Simulation summary

At the WC level, GeSi₃C₃Sn (P3m1, No. 156) ([0001] axis strained uniaxially by -3%) shows a density of states within about 0.4 eV of the Fermi level of 0.108 states/eV per atom.
At the DFT (PBEsol) level, Ni₂Pd₄Cu₃In₃ (P3m1, No. 156) (at 6 GPa) (remark: doubtful: the average over energy may be far from the value at the Fermi level itself, and can even change the other way) shows a density of states within about 0.4 eV of the Fermi level of 0.523 states/eV per atom.
According to DFT-LDA, SnIn₄Te₇ (P-3m1, No. 164) has a density of states within about 0.4 eV of the Fermi level of 0.388 states/eV per atom.
According to DFT (PBEsol), YNbN2 (P-6m2) has a density of states within about 0.4 eV of the Fermi level of 0.302 states/eV per atom and an energy relative to the P63/mmc order of 163.6 meV/atom.
According to DFT-LDA, Tl₂CuMnCl₆ (C2/m, No. 12) (120° magnetic spiral) has a density of states within about 0.4 eV of the Fermi level of 0.165 states/eV per atom and a largest spin moment on one atom of 3.553 μB.
According to r2SCAN meta-GGA, W4NiRhAl6 (P-3m1) has a density of states within about 0.4 eV of the Fermi level of 0.342 states/eV per atom.
According to r2SCAN+D3(BJ), Pt₃NiTe₈ (R-3m, No. 166) (constrained to the Pt₃NiSe₈ lattice) has a density of states within about 0.4 eV of the Fermi level of 0.448 states/eV per atom.
According to HSE06+D3(BJ), Hf₄Ni₄BiSb₃ (Fmm2, No. 42) has a density of states within about 0.4 eV of the Fermi level of 0.422 states/eV per atom.